DFT results

Q: What does PET-OMAD-S (machine-learned potential) give for tetragonal Ti3RhPt2 (P4/mmm, No. 123)?
A: The elastic constant C44 is 73.79 GPa, the Poisson's ratio (Hill average) is 0.347, the longitudinal speed of sound in a polycrystal is 4.822 km/s, the transverse speed of sound in a polycrystal is 2.331 km/s and the elastic Debye temperature is 317.7 K.